Q: What does HSE06 give for WMn$_{2}$Zn (P4/mmm, #123) (remark: doubtful)?
A: The lowest optical phonon frequency at Γ (imaginary shown as negative) is 133.2 1/cm.

Task: estimate the PBEsol result for Sc$_{5}$Ni (P6$_{3}$/mmc, #194).
Answer: electronic density of states near the Fermi level (within about 0.4 eV) 1.682 states/eV per atom